WSi2C3 (Imm2), (010) surface, 4.8 Å film | HISS | calculated band gap 0.0 eV
IrRh3 intermetallic (Pmmm, No. 47), (110) facet, 8.8 Å film | r²SCAN | calculated band gap 0.0 eV
Mg4Co (C2/c), (001) surface, 15.6 Å film | HSE | calculated band gap 0.0 eV
CsSrSbBr6 (P312, No. 149), (11-20) facet, 3.8 Å film | LDA (remark: doubtful: the cells may differ in a second way, such as a distortion that only some of them made, so their differences needn't come from the stated change) | calculated band gap 2.1 eV